Simulation summary

NbTiC (P-3m1, #164), P-3m1-ordered, unlike-pair fraction 25% / HISS (remark: doubtful: it includes the strain energy of another functional's geometry) / configurational energy relative to the ordered P-3m1 structure containing 12% unlike pairs: 23.15 meV per atom